Calculated properties

Within HSE06, tetragonal AuSb2U in P4/nmm ((001) in-plane biaxial strain of +1%) is found to have a density of states within about 0.4 eV of the Fermi level of 0.462 states/eV per atom.
orthorhombic C4GeSi3 in Amm2 (under 12 GPa pressure) was studied in LDA, where its calculated band gap equals 1.8 eV.
pyrite-type GeN2 (-1% axial strain in the [111] direction) was studied in PBEsol, where its volume equals 9 Å³ per atom.
Within PBEsol, rhombohedral AuBi4Pd2 in R-3m is found to have a volume of 24 Å³ per atom.